First-principles data

crystal & space group & system & theory & remark & result \\
\hline
gaseous RhF(NH2)⁻ & - & triplet, anion of: amidofluororhodium & B2GP-PLYP-D3(BJ)//ωB97X-D3(BJ) & the singlet is spin-contaminated, so the true gap is probably about twice this & electronic energy of the singlet relative to the triplet 0.35 eV \\
non-crystalline In–Ga–Zn oxide with [In]:[Ga]:[Zn] = 5:1:3 & - & O atom (neighbours Zn at 1.95 Å (which has 4 O), In at 2.14 Å (6 O), In at 2.17 Å (5 O), In at 2.19 Å (6 O); 2.89 Å from the defect) at an O vacancy holding two H (charge 0; as two H on metals; the missing O was bonded to 2 In and 1 Zn; nearest metals In at 2.1 Å, In at 2.1 Å, Zn at 2.2 Å, In at 3.2 Å and Zn at 3.2 Å) & HSE06 ΔSCF on r²SCAN geometries & not checked against measurements; a learned potential made the glass & core-level O 1s binding-energy shift (relative to its element's mean in the defect-free film) -0.09 eV \\
amorphous SiO2 with 4.1 OH/nm² & - & NH3 adsorbed on a full inhibitor layer of acetic acid (bound by AcOH + OH* → C2H3O2* + H2O; 3.4 per nm²), 1.45 nm² supercell & transition-state theory on HSE06-D3(BJ)//r²SCAN+rVV10 & r2SCAN+rVV10 missed its lab check on layers' densities and losses; one patch of a glass that a learned potential made; the slab has a lower form & Arrhenius activation energy of molecular desorption (250 °C) 0.39 eV; log10 of the rate constant of molecular desorption in s⁻¹ (150 °C) 10.9; log10 of the rate constant of molecular desorption in s⁻¹ (250 °C) 11.8; log10 of the rate constant of molecular desorption in s⁻¹ (350 °C) 12.4; log10 of the rate constant of molecular desorption in s⁻¹ (450 °C) 12.8 \\
non-crystalline In–Ga–Zn oxide with [In]:[Ga]:[Zn] = 1:1:2 & - & O atom (neighbours Zn at 1.94 Å (which has 4 O), Ga at 1.98 Å (4 O), In at 2.24 Å (5 O), In at 2.32 Å (6 O); 2.32 Å from the defect) at an O vacancy (charge +2; the missing O was bonded to 2 Ga and 1 Zn; nearest metals Ga at 2.1 Å, Zn at 2.4 Å, Zn at 3.1 Å, Ga at 3.2 Å and Zn at 3.5 Å) & LAK on r²SCAN geometries & such values missed their lab check; a learned potential made the glass; the sign means little, as η is near 1 & quadrupole coupling C_Q of ¹⁷O 2.57 MHz; field-gradient asymmetry η 0.97 \\
the reaction Al(N(CH3)2)2(acac)* → Al(N(CH3)2)(acac)* + N(CH3)2* on Al/Co-terminated CoAl(110) & - & acac: acetylacetonate & r²SCAN+rVV10//rev-vdW-DF2 & this method puts whole depositions too far uphill; the slab's lower magnetic state isn't used & reaction energy (each species adsorbed separately) -0.09 eV \\
gas-phase reaction Ti(OSiMe3)4 → Ti(OSiMe3)3 + OSiMe3 & - & - & a collision-limit estimate on ωB97M-V//PBE0-D3(BJ) & not checked against measurements & log10 of an upper bound on the high-pressure rate constant in s⁻¹ (200 °C) -29.9; log10 of an upper bound on the high-pressure rate constant in s⁻¹ (300 °C) -20.7; log10 of an upper bound on the high-pressure rate constant in s⁻¹ (400 °C) -14.3 \\
wurtzite GaN & - & Ce-on-Ga substitution & HSE & not checked against measurements & emission width at 300 K (hole capture at charge 0) 0.58 eV \\
amorphous In-Ga-Zn oxide (In:Ga:Zn = 2:1:2) & - & In atom (bonded to 6 O; to 5 O without the defect; 2.75 Å from the defect) at interstitial H (charge -1; as a hydroxyl; nearest metals Zn at 2.3 Å, Zn at 2.4 Å, In at 2.5 Å, In at 2.7 Å and In at 3.3 Å) & HSE06 on r²SCAN geometries & such values missed their lab check, which had only other elements; a learned potential made the glass; metals trap two of the electrons, and in HSE06 such forms are almost never as stable as charge +1; includes a lasting rearrangement of the glass & quadrupole coupling C_Q of ¹¹⁵In 191 MHz \\
SiH3CH3 adsorbed on Mo(110) & - & - & RPBE//rev-vdW-DF2 & the same calculation in rev-vdW-DF2 missed its lab check; some starts fell apart, so it may be short-lived & adsorption energy (negative if bound) -1.20 eV; formation energy (against CH4(g), SiH4(g) and H2(g)) -0.87 eV \\
hexagonal B2Ti & P6/mmm & Mo diffusing by the vacancy mechanism, replacing titanium, with a titanium-site vacancy as its partner & r²SCAN & not checked against measurements; may not be converged with the cell's size & solute-vacancy binding energy (positive if they attract) 0.53 eV \\
gaseous [VCl4]2 & - & - & ωB97M-V//PBE0-D3(BJ) & spin-contaminated; a ground state's spin is unsure & ground-state spin multiplicity 1 \\
pristine platinum (111) surface & - & one impact of a neutral 4 eV Xe atom, at peak projectile force in an impact at 45° to the surface normal on a slab at 0 K, incoming line at perpendicular distances of 1.63 and 1.95 Å from two uppermost Pt atoms & r²SCAN+rVV10 on r²SCAN geometries & not checked against measurements; one trajectory, not a mean & potential energy (relative to the slab at rest and the projectile far away) 1.32 eV \\
CsCl-structured IrAl(110) with a thin SiC capping layer made by melt-quenching & - & layer loading 43 atoms per square nanometre, mean of 2 model structures, 101 Å² cell in plane & LAK + Boltzmann transport & the same calculation in r2SCAN missed its lab check on pure metals; a learned potential made the layer; a wider cell would probably scatter more & diffuseness 1 - p of electron scattering (share of drift momentum lost, 0 if specular) 0.368; added resistivity times thickness per surface of a thick film (averaged over current directions) 17.96 μΩ cm nm; added resistivity times thickness per surface of a thick film (current along [001]) 8.58 μΩ cm nm; added resistivity times thickness per surface of a thick film (current along [1-10]) 27.64 μΩ cm nm \\
vacancy of Pd in free-standing monolayer PdS2 (pentagonal) & - & - & dielectric-dependent range-separated hybrid r²SCAN & a charge is only barely stable & most stable charge with Fermi level in mid gap 0.00 e; highest stable charge 1 e; lowest stable charge -2 e \\
(N, F) co-doped rutile TiO2 with 1 N and 1 F on O sites in 8 formula units & - & most stable of the configurations tested, unstressed, monoclinic Cm, axes as in ideal rutile with a ≤ b & PBEsol on r²SCAN+rVV10 geometries & not checked against measurements & mean Born effective charge of N along a -3.52 e; mean Born effective charge of N along b -3.52 e; mean Born effective charge of N along c -3.88 e; mean Born effective charge of F along a -1.73 e; mean Born effective charge of F along b -1.73 e; mean Born effective charge of F along c -2.05 e \\
clean (0001) surface of ruthenium & - & isopropoxodimethylaluminium adsorbed on a full inhibitor layer of butanethiol (bound by BuSH → C4H9S* + ½ H2; 5.7 per nm²), less one molecule per cell,, surface cell area 1.57 nm², p = 10 Pa & transition-state theory on rev-vdW-DF2//r²SCAN+rVV10 & not checked against measurements; with estimated vibrations & log10 of the equilibrium fractional coverage by the intact molecule, ignoring reactions (250 °C) -9.5 \\